Within the study of adsorption in HSE06+D4 (starting from r²SCAN's structures), a (11-21) slab of NdMgGa intermetallic (P-62m) is found to have an adsorption energy of Cl by HSE06+D4 of -2.99 eV. Within the study of adsorption in HSE06+D4 (starting from r²SCAN's structures), a (1 0 1) slab of ZrMo2Al4 intermetallic (I4/mmm) is found to have an adsorption energy of Cl by HSE06+D4 of -1.62 eV.